Relaxed structures from a DFT study of these cases:
- an O vacancy with 2 N in place of 2 O beside it near the interface of Al2O3 on Al0.25Ga0.75N(0001)
- an O vacancy near the interface of Al2O3 on Al0.25Ga0.75N(0001)

They can include metastable forms and reference structures, such as a clean host or a free molecule. Learned potentials proposed many of the starting structures, and made any amorphous part.

A periodic cell (Al71Ga56H4N77O76, charge +3, net moment 1 μB), relaxed in r2SCAN:
284
Lattice="11.4785 0 0 -0.4415 11.47 0 -0.3357 -0.4538 23.5157" pbc="T T T"
N 3.484 0.891 0.019
N 5.571 3.181 0.046
N 2.523 4.008 0.127
N 10.94 4.799 0.133
N 7.833 5.498 0.078
N 0.795 10.094 0.069
N 0.347 1.686 0.208
N 8.714 2.403 0.168
N 4.704 6.294 0.217
N 6.911 8.596 0.201
N 6.529 0.165 0.331
N 1.727 7.086 0.288
N 10.029 7.849 0.347
N 3.938 9.332 0.265
N 9.105 10.927 0.347
Al 5.168 1.458 0.73
Ga 2.173 2.184 0.72
Ga 7.342 3.724 0.697
Ga 10.467 3.007 0.758
Ga 4.315 4.468 0.772
Ga 1.214 5.26 0.809
Ga 9.559 6.005 0.82
Ga 6.531 6.767 0.789
Ga 2.556 10.627 0.762
Ga 10.95 11.34 0.813
Al 8.274 0.722 0.895
Al 3.477 7.576 0.854
Ga 0.347 8.356 0.857
Ga 8.655 9.098 0.913
Al 5.656 9.839 0.87
N 5.165 1.389 2.684
N 2.145 2.167 2.701
N 10.506 2.967 2.718
N 7.391 3.725 2.706
N 4.308 4.489 2.738
N 3.391 7.559 2.747
N 2.544 10.666 2.729
N 8.231 0.681 2.782
N 1.231 5.303 2.764
N 9.601 6.014 2.781
N 6.514 6.798 2.753
N 0.385 8.305 2.804
N 8.713 9.092 2.838
N 5.652 9.891 2.766
N 10.938 11.368 2.764
Al 6.494 0.181 3.347
Al 3.433 0.93 3.33
Ga 0.36 1.696 3.346
Ga 5.628 3.189 3.311
Ga 2.537 3.972 3.332
Ga 3.859 9.364 3.345
Ga 8.729 2.472 3.354
Ga 10.944 4.745 3.372
Ga 7.821 5.502 3.359
Ga 4.744 6.282 3.353
Al 1.673 7.043 3.371
Ga 10.062 7.808 3.38
Ga 6.942 8.576 3.409
Ga 0.802 10.112 3.392
Ga 9.155 10.89 3.398
N 6.519 0.168 5.271
N 3.398 0.889 5.258
N 0.31 1.714 5.316
N 8.779 2.464 5.339
N 5.638 3.202 5.283
N 2.535 3.968 5.295
N 10.927 4.699 5.343
N 7.803 5.54 5.333
N 4.791 6.308 5.33
N 1.659 7.031 5.277
N 10.029 7.836 5.348
N 3.837 9.383 5.312
N 0.823 10.12 5.349
N 6.982 8.552 5.381
N 9.164 10.832 5.38
Ga -0.084 -0.087 5.942
Ga 8.281 0.673 5.922
Ga 5.16 1.423 5.884
Ga 2.094 2.186 5.928
Al 10.511 2.954 5.931
Ga 7.403 3.724 5.89
Ga 4.308 4.492 5.864
Ga 1.222 5.25 5.933
Ga 9.61 6.018 5.896
Al 6.523 6.8 5.912
Ga 3.418 7.578 5.898
Ga 0.346 8.321 5.923
Al 8.726 9.072 5.928
Ga 5.626 9.85 5.906
Al 2.545 10.626 5.919
N 4.264 4.469 7.818
N 6.529 6.801 7.843
N 2.567 10.597 7.832
N -0.051 -0.062 7.923
N 5.147 1.432 7.854
N 2.056 2.217 7.921
N 10.508 2.9 7.857
N 7.43 3.684 7.867
N 1.261 5.222 7.926
N 9.626 5.998 7.853
N 3.428 7.619 7.868
N 0.351 8.307 7.886
N 8.738 9.076 7.862
N 5.587 9.849 7.894
N 8.283 0.693 7.965
Al 8.767 2.476 8.406
Ga 5.616 3.22 8.416
Ga 7.862 5.493 8.402
Ga 4.716 6.267 8.353
Ga 6.452 0.169 8.454
Ga 3.378 0.913 8.502
Al 0.339 1.682 8.527
Al 2.567 3.954 8.467
Ga 10.929 4.717 8.482
Ga 1.68 7.045 8.495
Ga 10.075 7.769 8.485
Ga 6.956 8.613 8.45
Al 3.844 9.367 8.47
Ga 0.812 10.081 8.528
Ga 9.233 10.849 8.451
N 4.738 6.239 10.299
N 8.79 2.476 10.351
N 5.599 3.243 10.365
N 2.655 3.966 10.387
N 7.821 5.497 10.394
N 10.076 7.742 10.431
N 3.855 9.416 10.373
N 6.46 0.185 10.5
N 3.364 0.878 10.481
N 0.306 1.675 10.487
N 10.886 4.697 10.457
N 1.72 7.03 10.489
N 6.923 8.641 10.541
N 0.833 10.038 10.506
N 9.215 10.872 10.482
Ga 8.276 0.676 10.579
Ga 6.487 6.795 10.676
Ga 7.377 3.695 10.89
Ga 1.248 5.201 10.884
Ga 5.097 1.508 11.035
Al 10.496 2.943 11.028
Al 4.376 4.525 10.979
Ga 3.515 7.604 10.954
Ga 8.796 9.068 11.007
Ga 2.086 2.225 11.069
Ga 0.354 8.242 11.136
Al 5.548 9.903 11.073
Al 2.536 10.594 11.107
Ga -0.027 -0.162 11.196
Ga 9.557 6.001 11.151
O 7.348 3.335 12.727
O 4.803 4.749 12.736
O 1.184 5.015 12.709
O 4.196 7.497 12.698
O 10.415 2.992 12.845
O 9.232 9.037 12.798
O 5.241 10.027 12.791
O 4.742 1.993 12.861
O 2.53 10.783 12.89
O 1.872 2.439 12.988
N 8.881 6.131 12.987
O 0.274 7.885 13.041
O -0.244 10.83 13.023
H 8.624 0.436 13.556
Al 5.707 3.344 13.646
Al 8.798 2.954 13.697
Al 0.515 3.619 13.67
Al 8.405 7.813 13.71
Al 4.069 6.055 13.753
Al 0.833 6.374 13.814
Al 5.212 8.484 13.881
Al 4.045 10.865 13.898
Al 3.311 2.196 13.994
Al 10.717 9.24 13.958
O 8.778 1.12 14.227
Al 1.18 11.178 14.186
O -0.404 5.272 14.514
N 6.96 8.528 14.54
O 2.476 6.236 14.551
O 5.532 0.424 14.881
O 3.151 0.657 14.941
O 4.219 3.509 14.852
Al 9.296 5.644 14.898
O 5.101 6.783 14.919
O 4.103 9.407 14.933
O 9.718 7.57 14.966
O 0.539 0.793 15.141
O 6.8 2.829 15.071
O 9.046 3.868 15.112
O 0.756 9.65 15.099
O 9.489 10.19 15.098
Al 10.312 0.396 15.264
O 0.928 3.38 15.386
Al 6.959 1.091 15.545
O 7.516 5.782 15.585
Al 7.937 9.579 15.762
Al 6.547 7.254 15.944
Al 7.474 4.098 16.258
Al -0.076 4.772 16.307
Al 2.411 6.403 16.34
Al 4.487 0.777 16.435
O 7.323 11.12 16.367
O 10.212 1.462 16.6
Al 0.578 1.996 16.569
Al 4.313 3.877 16.609
O 0.744 6.267 16.616
Al 4.024 9.072 16.646
O 2.531 8.125 16.737
O 9.778 5.703 16.787
Al 0.994 9.103 16.771
Al 9.674 7.497 16.921
O 8.013 8.202 16.892
O 6.129 1.355 17.125
O 3.768 2.282 17.146
O 5.91 4.359 17.242
O 3.23 5.14 17.245
O 5.343 7.979 17.196
O 10.805 8.817 17.29
O 3.952 10.702 17.35
O -0.163 3.46 17.539
O 8.495 3.734 17.701
Al 7.184 0.302 17.984
O 1.476 1.324 17.98
Al 9.622 2.424 17.951
O 1.559 9.817 18.351
O 8.528 1.126 18.631
Al 9.07 5.278 18.581
O 9.712 7.126 18.83
Al 3.297 2.265 18.873
Al 5.081 7.587 18.923
Al 10.276 9.251 18.969
Al 1.521 -0.069 19.096
Al 5.879 4.551 19.081
O 5.914 10.707 19.102
O 2.112 3.617 19.203
Al 2.902 5.258 19.244
O 3.745 8.739 19.224
O 8.67 10.038 19.194
O -0.641 10.955 19.162
Al 0.287 3.402 19.346
O 4.632 5.924 19.26
O 1.641 6.577 19.294
Al 4.091 10.586 19.266
O 10.581 2.084 19.45
O 3.386 0.541 19.478
O 4.797 3.184 19.542
O 10.642 4.872 19.476
Al 1.936 8.38 19.512
Al 9.857 0.422 19.59
O 7.516 5.146 19.579
Al -0.208 6.6 19.717
Al 7.115 9.597 19.742
O 6.497 8.007 19.805
O 0.099 8.447 19.948
O 1.569 -0.343 21.016
O 6.707 1.993 21.223
O 0.536 3.555 21.218
O 3.021 5.073 21.167
O 3.969 10.531 21.195
O 9.291 0.542 21.301
O 2.041 8.583 21.331
O 3.385 2.219 21.421
Al 5.222 2.852 21.442
O 5.775 4.687 21.413
O 8.925 3.774 21.475
Al 7.577 5.055 21.523
O 10.793 6.298 21.466
O 7.229 9.677 21.508
Al 3.16 0.386 21.56
O 8.007 6.848 21.617
O 4.811 7.562 21.596
O 10.008 9.206 21.629
Al 0.463 9.521 21.633
Al 10.578 4.473 21.742
Al 8.32 2.047 21.789
Al 2.228 3.579 21.762
Al 6.611 7.994 21.769
Al 4.452 5.821 21.868
Al 3.656 8.92 21.917
Al 9.61 7.472 22.038
Al 8.737 10.405 22.043
H 0.002 1.206 22.701
H 6.229 -0.309 22.821
H 1.36 6.655 22.782

A periodic cell (Al71Ga56H4N77O76, charge +3, net moment 1 μB), relaxed in r2SCAN:
284
Lattice="11.4785 0 0 -0.4415 11.47 0 -0.3357 -0.4538 23.5157" pbc="T T T"
N 3.464 0.892 0.02
N 5.556 3.18 0.047
N 2.51 4.013 0.118
N 10.926 4.796 0.132
N 7.817 5.494 0.079
N 0.781 10.094 0.074
N 0.332 1.685 0.214
N 8.702 2.399 0.174
N 4.684 6.293 0.217
N 6.893 8.595 0.203
N 6.511 0.163 0.336
N 1.708 7.086 0.295
N 3.918 9.329 0.263
N 9.089 10.928 0.35
N 10.012 7.848 0.357
Al 5.149 1.456 0.733
Ga 2.157 2.19 0.72
Ga 7.328 3.72 0.702
Ga 10.454 3.007 0.767
Ga 4.297 4.467 0.775
Ga 1.199 5.259 0.814
Ga 9.545 6.001 0.825
Ga 6.513 6.764 0.791
Ga 2.54 10.627 0.768
Ga 10.934 11.34 0.821
Al 8.257 0.72 0.902
Al 3.459 7.575 0.861
Ga 0.33 8.356 0.867
Ga 8.637 9.098 0.92
Al 5.635 9.836 0.873
N 5.146 1.385 2.689
N 2.127 2.167 2.705
N 10.49 2.966 2.727
N 7.374 3.722 2.71
N 4.29 4.487 2.742
N 2.526 10.662 2.736
N 8.215 0.677 2.789
N 1.214 5.3 2.77
N 9.585 6.01 2.786
N 6.496 6.794 2.757
N 3.374 7.556 2.754
N 0.367 8.301 2.813
N 8.696 9.088 2.845
N 5.634 9.886 2.769
N 10.922 11.364 2.772
Al 3.413 0.927 3.335
Ga 5.611 3.187 3.316
Ga 2.519 3.971 3.341
Al 6.476 0.176 3.353
Ga 0.344 1.693 3.353
Ga 8.712 2.47 3.362
Ga 10.928 4.745 3.384
Ga 7.806 5.5 3.367
Ga 4.727 6.279 3.361
Al 1.656 7.039 3.382
Ga 10.044 7.803 3.392
Ga 6.924 8.572 3.416
Ga 3.842 9.36 3.355
Ga 0.785 10.107 3.403
Ga 9.139 10.885 3.406
N 6.501 0.161 5.277
N 3.376 0.882 5.264
N 0.291 1.708 5.325
N 8.762 2.463 5.346
N 5.619 3.201 5.287
N 2.515 3.966 5.305
N 7.787 5.537 5.341
N 4.773 6.304 5.34
N 1.643 7.025 5.289
N 3.82 9.376 5.324
N 10.91 4.699 5.356
N 10.012 7.828 5.362
N 6.966 8.546 5.39
N 0.805 10.109 5.361
N 9.147 10.823 5.387
Ga 8.268 0.669 5.923
Ga 5.141 1.42 5.88
Ga 2.076 2.183 5.937
Al 10.495 2.952 5.94
Ga 7.385 3.724 5.898
Ga 4.289 4.488 5.875
Ga 9.591 6.012 5.92
Al 6.506 6.794 5.924
Ga 3.4 7.571 5.915
Ga 0.329 8.31 5.944
Al 8.71 9.063 5.942
Ga 5.609 9.842 5.916
Al 2.527 10.618 5.93
Ga 11.378 -0.095 5.95
Ga 1.205 5.248 5.954
N 5.124 1.427 7.845
N 4.243 4.463 7.831
N 2.547 10.583 7.846
N -0.068 -0.075 7.931
N 2.037 2.214 7.93
N 10.494 2.9 7.865
N 7.409 3.685 7.875
N 1.245 5.221 7.95
N 9.603 5.989 7.883
N 6.508 6.794 7.854
N 3.411 7.61 7.889
N 0.336 8.289 7.912
N 8.722 9.063 7.878
N 5.57 9.841 7.909
N 8.273 0.69 7.96
Ga 6.439 0.173 8.433
Al 8.75 2.477 8.403
Ga 5.597 3.211 8.417
Ga 7.834 5.493 8.437
Ga 4.702 6.258 8.37
Ga 3.359 0.905 8.498
Al 0.319 1.671 8.529
Al 2.547 3.951 8.49
Ga 10.916 4.714 8.512
Ga 1.671 7.036 8.54
Ga 10.059 7.758 8.519
Ga 6.939 8.599 8.47
Al 3.826 9.355 8.482
Ga 0.789 10.064 8.547
Ga 9.214 10.838 8.459
N 8.771 2.478 10.34
N 4.717 6.22 10.315
N 5.579 3.223 10.364
N 2.639 3.956 10.413
N 7.781 5.495 10.435
N 3.844 9.402 10.405
N 6.446 0.206 10.455
N 3.342 0.859 10.473
N 0.28 1.655 10.48
N 10.879 4.69 10.49
N 10.062 7.73 10.469
N 0.807 10.014 10.524
N 9.189 10.86 10.493
Ga 8.262 0.68 10.569
N 1.736 7.026 10.555
N 6.9 8.645 10.555
Ga 6.447 6.8 10.769
Ga 7.352 3.678 10.908
Ga 5.069 1.494 11.029
Al 10.474 2.924 11.025
Al 4.368 4.501 10.987
Ga 1.245 5.197 10.97
Ga 3.548 7.592 10.991
Ga 8.774 9.056 11.033
Al 5.544 9.944 11.027
Ga 2.059 2.205 11.06
Al 2.505 10.582 11.106
Ga -0.053 -0.179 11.201
Ga 9.538 5.983 11.183
Ga 0.343 8.214 11.209
O 7.312 3.22 12.727
O 4.903 4.726 12.725
O 4.679 7.515 12.68
O 5.268 10.247 12.749
O 10.37 2.915 12.84
O 1.157 4.991 12.775
O 9.149 9.017 12.84
O 4.675 1.933 12.871
O 2.492 10.763 12.885
O 1.806 2.389 12.959
N 8.828 6.081 13.01
O -0.295 10.79 13.027
O 0.213 7.832 13.099
H 8.549 0.409 13.609
Al 8.772 2.917 13.695
Al 5.67 3.272 13.657
Al 0.457 3.593 13.652
Al 4.297 6.094 13.721
Al 8.371 7.75 13.74
Al 5.333 8.782 13.76
Al 3.983 11.008 13.897
Al 3.215 2.217 14.007
Al 0.854 6.347 13.994
Al 10.681 9.192 13.975
O 2.66 6.413 14.215
Al 1.137 11.151 14.171
O 8.718 1.091 14.28
O 10.982 5.111 14.453
N 6.903 8.442 14.591
O 4.171 3.484 14.831
O 5.519 0.453 14.93
O 3.128 0.648 14.92
Al 9.294 5.58 14.926
O 4.145 9.458 14.872
O 9.682 7.534 14.978
O 0.516 0.771 15.135
O 6.721 2.828 15.105
O 8.952 3.822 15.125
O 0.734 9.634 15.094
O 9.457 10.16 15.139
Al 10.294 0.371 15.286
O 1.014 3.343 15.34
O 4.917 6.415 15.313
Al 6.965 1.096 15.573
O 7.55 5.79 15.675
Al 7.908 9.538 15.808
O 0.967 6.309 15.952
Al 2.753 6.467 16.032
Al 6.457 7.184 16.004
Al 0.05 4.793 16.225
Al 7.433 4.081 16.277
O 7.289 11.085 16.389
Al 4.505 0.821 16.468
Al 0.6 2.001 16.548
O 10.219 1.498 16.581
Al 4.298 3.925 16.572
Al 4.055 9.138 16.601
O 2.605 8.134 16.671
Al 1.027 9.039 16.732
O 9.949 5.703 16.78
Al 9.641 7.468 16.916
O 7.999 8.182 16.932
O 6.152 1.367 17.164
O 3.781 2.318 17.151
O 3.15 5.151 17.185
O 5.352 8.067 17.219
O 5.891 4.349 17.27
O 10.846 8.718 17.286
O 3.954 10.732 17.355
O -0.078 3.512 17.502
O 8.515 3.765 17.698
O 1.489 1.312 17.947
Al 9.622 2.438 17.933
Al 7.187 0.29 18.008
O 1.548 9.788 18.318
O 8.542 1.129 18.616
Al 9.071 5.27 18.606
O 9.67 7.089 18.832
Al 3.32 2.278 18.883
Al 5.052 7.607 18.927
Al 10.286 9.263 18.93
Al 1.531 -0.078 19.057
Al 5.859 4.553 19.099
O 5.915 10.694 19.122
O -0.64 10.963 19.105
O 2.125 3.623 19.196
Al 2.861 5.287 19.16
O 4.598 5.931 19.21
O 1.566 6.585 19.2
O 8.675 10.029 19.176
Al 0.303 3.413 19.326
O 3.717 8.746 19.251
Al 4.089 10.586 19.282
O 10.6 2.095 19.406
O 3.38 0.54 19.47
O 10.638 4.861 19.49
Al 1.905 8.38 19.502
Al 9.872 0.434 19.577
O 4.808 3.169 19.564
O 7.504 5.134 19.591
Al -0.25 6.606 19.732
Al 7.125 9.572 19.735
O 6.479 7.994 19.809
O 0.066 8.451 19.947
O 1.554 -0.357 20.994
O 2.987 5.107 21.138
O 6.7 1.987 21.234
O 0.531 3.55 21.206
O 3.945 10.532 21.204
O 9.3 0.546 21.289
O 2.013 8.562 21.325
O 3.367 2.222 21.415
Al 5.213 2.847 21.447
O 5.75 4.697 21.405
O 8.914 3.768 21.476
Al 7.561 5.053 21.529
O 10.773 6.299 21.474
O 7.233 9.668 21.5
Al 3.135 0.387 21.561
O 7.992 6.846 21.623
O 4.791 7.561 21.593
O 9.999 9.208 21.645
Al 0.443 9.517 21.638
Al 2.221 3.598 21.746
Al 10.57 4.465 21.737
Al 8.313 2.045 21.797
Al 6.594 7.991 21.772
Al 4.42 5.824 21.866
Al 3.629 8.913 21.912
Al 9.591 7.475 22.05
Al 8.73 10.41 22.045
H -0.016 1.207 22.707
H 6.211 -0.309 22.825
H 1.343 6.657 22.789

A periodic cell (Al71Ga56H4N77O76, charge +4), relaxed in r2SCAN:
284
Lattice="11.4785 0 0 -0.4415 11.47 0 -0.3357 -0.4538 23.5157" pbc="T T T"
N 3.495 0.893 0.028
N 2.532 4.004 0.132
N 10.933 4.791 0.109
N 7.832 5.493 0.112
N 0.797 10.091 0.063
N 0.357 1.68 0.202
N 8.714 2.397 0.19
N 4.703 6.288 0.228
N 6.915 8.581 0.202
N 6.532 0.146 0.345
N 1.726 7.081 0.28
N 10.028 7.845 0.339
N 3.94 9.33 0.253
N 9.107 10.921 0.347
N 5.604 3.166 0.45
Ga 2.179 2.177 0.731
Al 5.158 1.378 0.806
Ga 10.484 3.001 0.752
Ga 7.409 3.731 0.759
Ga 4.28 4.5 0.818
Ga 1.202 5.259 0.797
Ga 9.573 6.008 0.817
Ga 6.531 6.765 0.802
Ga 0.345 8.355 0.85
Ga 2.553 10.617 0.758
Ga 10.952 11.334 0.809
Al 8.277 0.706 0.906
Al 3.472 7.584 0.853
Ga 8.658 9.092 0.912
Al 5.657 9.818 0.872
N 5.165 1.364 2.738
N 2.15 2.162 2.707
N 10.514 2.962 2.712
N 3.395 7.555 2.745
N 2.547 10.66 2.725
N 8.237 0.672 2.786
N 7.404 3.724 2.766
N 4.306 4.488 2.787
N 1.231 5.297 2.755
N 9.609 6.011 2.78
N 6.518 6.792 2.767
N 0.388 8.3 2.796
N 8.718 9.082 2.834
N 5.657 9.877 2.763
N 10.945 11.363 2.756
Ga 5.629 3.17 3.343
Al 6.509 0.154 3.372
Al 3.422 0.914 3.359
Ga 0.365 1.684 3.356
Ga 8.755 2.448 3.374
Ga 2.518 3.963 3.352
Ga 10.949 4.738 3.382
Ga 7.838 5.514 3.386
Ga 4.746 6.295 3.379
Al 1.676 7.038 3.374
Ga 10.071 7.807 3.388
Ga 6.949 8.576 3.424
Ga 3.864 9.361 3.358
Ga 0.806 10.105 3.397
Ga 9.169 10.878 3.404
N 6.522 0.157 5.271
N 3.402 0.885 5.27
N 0.313 1.71 5.314
N 8.785 2.462 5.332
N 5.648 3.197 5.301
N 2.542 3.964 5.302
N 10.933 4.694 5.345
N 7.814 5.534 5.345
N 4.798 6.303 5.341
N 1.665 7.024 5.273
N 10.035 7.831 5.348
N 3.844 9.379 5.314
N 0.827 10.116 5.344
N 6.989 8.548 5.384
N 9.172 10.824 5.361
Ga 8.286 0.661 5.934
Ga 5.172 1.405 5.912
Ga 7.418 3.715 5.92
Ga 4.315 4.487 5.889
Ga 9.623 6.019 5.916
Al 6.533 6.801 5.931
Ga 3.418 7.579 5.915
Ga 0.354 8.32 5.933
Al 8.732 9.076 5.945
Ga 5.632 9.849 5.937
Al 2.549 10.619 5.934
Ga -0.086 -0.094 5.958
Ga 2.095 2.177 5.951
Al 10.514 2.947 5.952
Ga 1.226 5.251 5.954
N 4.274 4.464 7.828
N 6.543 6.79 7.849
N 2.574 10.592 7.831
N -0.053 -0.067 7.918
N 8.289 0.688 7.893
N 5.17 1.421 7.862
N 2.064 2.211 7.922
N 10.507 2.889 7.861
N 7.449 3.676 7.881
N 1.265 5.214 7.928
N 9.636 5.995 7.864
N 3.435 7.613 7.867
N 0.361 8.301 7.881
N 8.744 9.08 7.861
N 5.601 9.851 7.904
Ga 5.632 3.208 8.438
Ga 7.876 5.484 8.426
Ga 4.727 6.266 8.369
Ga 6.51 0.178 8.514
Ga 3.397 0.906 8.513
Al 0.341 1.673 8.539
Al 8.768 2.424 8.463
Al 2.575 3.946 8.482
Ga 10.931 4.697 8.502
Ga 1.686 7.039 8.511
Ga 10.08 7.782 8.49
Ga 6.966 8.612 8.473
Al 3.856 9.366 8.481
Ga 0.813 10.081 8.533
Ga 9.207 10.88 8.492
N 4.746 6.241 10.299
N 8.792 2.432 10.352
N 5.619 3.239 10.37
N 2.665 3.959 10.392
N 7.83 5.489 10.425
N 10.086 7.743 10.425
N 3.856 9.403 10.373
N 9.218 10.866 10.441
N 6.475 0.178 10.481
N 3.373 0.877 10.477
N 0.311 1.67 10.482
N 10.893 4.681 10.465
N 1.722 7.016 10.493
N 6.928 8.63 10.544
N 0.843 10.031 10.492
Ga 6.49 6.788 10.71
Ga 7.414 3.654 10.915
Ga 1.254 5.184 10.896
Ga 5.122 1.488 11.034
Al 10.476 2.915 11.045
Al 4.392 4.52 10.976
Ga 3.517 7.6 10.969
Ga 8.803 9.088 10.994
Ga 8.287 0.658 11.056
Ga 2.088 2.21 11.07
Ga 0.365 8.247 11.141
Al 5.553 9.914 11.066
Al 2.542 10.592 11.108
Ga -0.045 -0.176 11.175
Ga 9.59 6 11.157
H 8.342 0.623 12.609
O 7.376 3.365 12.749
O 4.837 4.781 12.708
O 1.173 4.994 12.719
O 4.156 7.468 12.717
O 4.742 2.023 12.847
O 9.245 9.018 12.78
O 5.214 9.995 12.778
O 10.416 2.966 12.862
O 2.53 10.799 12.88
O 1.862 2.424 12.984
N 8.919 6.162 12.968
O 0.276 7.894 13.038
O -0.219 10.813 12.984
Al 5.719 3.38 13.614
Al 8.796 2.833 13.749
Al 0.504 3.578 13.666
Al 8.385 7.82 13.687
Al 4.045 6.016 13.775
Al 0.825 6.373 13.791
Al 5.176 8.475 13.872
Al 10.717 9.293 13.938
Al 4.049 10.876 13.883
Al 3.317 2.213 13.972
Al 1.601 -0.25 14.17
O -0.407 5.313 14.539
N 6.936 8.514 14.518
O 8.706 1.245 14.575
O 2.442 6.241 14.573
O 5.576 0.417 14.848
O 4.133 3.616 14.779
O 3.159 0.675 14.918
Al 9.28 5.64 14.871
O 5.065 6.776 14.941
O 4.082 9.415 14.928
O 9.681 7.551 14.951
O 0.456 0.811 15.097
O 6.685 2.893 15.069
O 9.035 3.888 15.094
O 0.759 9.685 15.097
O 9.493 10.174 15.097
Al 10.178 0.43 15.274
Al 7.075 1.09 15.443
O 0.878 3.369 15.398
O 7.519 5.798 15.546
Al 7.934 9.566 15.733
Al 6.53 7.243 15.926
Al 7.475 4.099 16.187
Al -0.102 4.748 16.307
Al 4.581 0.783 16.37
Al 2.384 6.405 16.355
O 7.294 11.036 16.41
Al 4.314 3.909 16.527
Al 0.534 1.957 16.554
Al 4.013 9.088 16.632
O 0.734 6.213 16.709
O 10.288 1.314 16.777
O 9.759 5.692 16.803
O 2.512 8.133 16.76
Al 0.99 9.144 16.762
Al 9.674 7.482 16.925
O 8.016 8.179 16.871
O 3.796 2.289 17.028
O 6.189 1.378 17.062
O 5.899 4.448 17.143
O 5.339 8.001 17.193
O 3.229 5.137 17.253
O 10.811 8.805 17.295
O 3.957 10.729 17.344
O -0.197 3.441 17.555
O 8.465 3.719 17.685
Al 7.183 0.296 17.944
O 1.528 1.341 17.985
Al 9.597 2.405 17.968
O 1.559 9.844 18.36
Al 9.062 5.263 18.552
O 8.475 1.142 18.69
Al 3.13 2.209 18.653
O 9.705 7.113 18.841
Al 5.874 4.622 18.915
Al 5.076 7.617 18.91
Al 10.275 9.26 18.964
Al 1.513 -0.068 19.128
O 5.906 10.739 19.115
O 2.099 3.604 19.195
Al 2.904 5.251 19.205
O 3.742 8.759 19.239
O 8.672 10.041 19.221
Al 4.089 10.612 19.243
O -0.641 10.963 19.198
Al 0.265 3.395 19.347
O 4.638 5.947 19.254
O 1.643 6.573 19.31
O 4.793 3.232 19.361
O 3.395 0.596 19.5
O 10.562 2.083 19.488
O 10.61 4.852 19.52
Al 1.935 8.382 19.5
Al 9.834 0.421 19.594
O 7.478 5.138 19.56
Al -0.21 6.6 19.71
Al 7.1 9.621 19.745
O 6.491 8.023 19.808
O 0.098 8.453 19.946
O 1.591 -0.32 21.036
Al 5.177 2.894 21.063
O 3.033 5.062 21.146
O 0.552 3.547 21.226
O 3.979 10.543 21.193
O 9.245 0.544 21.315
O 2.04 8.591 21.326
O 6.602 1.988 21.379
O 3.507 2.268 21.496
O 8.882 3.756 21.474
O 5.744 4.627 21.461
Al 7.548 5.034 21.481
O 10.794 6.3 21.467
O 7.218 9.67 21.52
Al 3.203 0.405 21.556
O 7.988 6.815 21.623
O 4.809 7.547 21.607
O 10.003 9.2 21.636
Al 0.466 9.525 21.623
Al 10.565 4.468 21.693
Al 8.285 2.037 21.808
Al 2.247 3.585 21.757
Al 6.605 7.986 21.754
Al 4.444 5.81 21.867
Al 3.658 8.924 21.896
Al 9.602 7.464 22.024
Al 8.729 10.396 22.04
H 0.019 1.205 22.695
H 6.208 -0.312 22.834
H 1.356 6.657 22.774
